When Fe2Cr3O12 (P21/c) is calculated with CHGNet 0.3.0 (machine-learned potential) (remark: not the ground state), the frequency of the lowest Γ-point optical mode (negative values denote imaginary frequencies) is 41.05 cm⁻¹.